{"formula": "(010) Ru2WZr3Si3 surface", "sg": "#38", "case": "5.9 Å film", "xc": "r2SCAN", "work function [eV]": 3.97}
{"formula": "(110) half-Heusler SnAuSc surface", "case": "16.1 Å film", "xc": "PBE", "surface energy [J/m²]": 1.27}
{"formula": "(111) B32 CdLi surface", "case": "15.3 Å film", "xc": "PBEsol", "surface energy [J/m²]": 1.22}
{"formula": "W2ZnMgO8", "sg": "#3", "case": "F dopant on an O site (site 2 of 4), 1 in 16", "xc": "PBE", "substitution energy [eV]": 0.41}